Within PBEsol, spinel Ga2MgO4 in No. 227 is found to have an E_form of -2.22 eV/atom.

Within revPBE, HfAl2SrO6 in No. 123 is found to have an E_form of -2.66 eV/atom.

Within r2SCAN+D3(BJ), WMoSe2Te2 in P3m1 is found to have an E_form of -0.41 eV/atom.

PbBa in No. 63 was studied in PET-OMat-S (machine-learned potential), where its E_form equals -0.59 eV/atom. In the lab, it shows a formation enthalpy of -150 kJ/mol.

Rh3Cu3In2 in R-3m was studied in PBE, where its E_form equals -0.02 eV/atom.

Within PBE, Pd4GeSi in No. 187 is found to have an E_form of -0.44 eV/atom.

Within PBE, PdS2 in No. 194 (remark: doubtful: it includes the strain energy of another functional's geometry) is found to have an E_form of 0.09 eV/atom. Experiment gives PdS2 (Pbca) a formation enthalpy of -18.7 kcal/mol (298 K).

BiSbTe3 in No. 160 was studied in PBEsol (remark: doubtful: it includes the strain energy of another functional's geometry), where its E_form equals -0.16 eV/atom.

Within PBE+D3, CuPt-ordered AlGaAs2 is found to have an E_form of -0.43 eV/atom.

Cd6SSe5 in No. 146 was studied in BLYP (remark: doubtful: it includes the strain energy of another functional's geometry), where its E_form equals -0.65 eV/atom.

CdZn3S4 in Amm2 was studied in PBE (remark: doubtful: it includes the strain energy of another functional's geometry), where its E_form equals -0.72 eV/atom.

Within PBE, Ga6Cr6Lu in No. 191 is found to have an E_form of -0.10 eV/atom.

Within PET-MAD-S 1.6 (machine-learned potential), GaInTe2 in No. 23 is found to have an E_form of -0.32 eV/atom.

Within PBE, ReMoWO9 in P3m1 is found to have an E_form of -1.88 eV/atom.

Within PBEsol, Mo2NbN3 in No. 194 is found to have an E_form of -0.83 eV/atom.

WReO6 in Pmma was studied in LDA (remark: doubtful: it includes the strain energy of another functional's geometry), where its E_form equals -2.13 eV/atom.